Calculated properties

amorphous InGaZnO4 with 6.9 OH per nm², surface Zn atom (bonded to 4 O, and to Cl of the adsorbate; 3.4 Å below the adsorbate-free surface's top heavy atom) beside intact adsorbed SiCl4, coverage 0.86 per nm² / HSE06 ΔSCF on r²SCAN+rVV10 geometries (remark: its lab check passed, but had no case like this; one small patch, and a learned potential made the glass; the surface is metastable, as it has a lower form; at best metastable, as a reacted form is lower) / core-level Zn 2p3/2 binding-energy shift (relative to the substrate's own line) 0.25 eV